First-principles data

ordered Ge0.4375Si0.5625 (Pm, #6), -2.4% isotropic strain within the (010) plane / DFT (PBEsol) / mean in-plane stress, positive in tension: -4.586 GPa
W2MoVS8 (Pmm2, #25), +0.75% isotropic strain within the (010) plane / PBE+D3(BJ) / theoretical band gap: 0.00 eV